Calculated properties

1. Hg2SbPO4I2 [Pm]: HSE06+D3 (remark: doubtful: the cell and its end members may not have kept one structure) energy of mixing from HgSbO2I and HgPO2I in the P21/m structure 23.69 meV/atom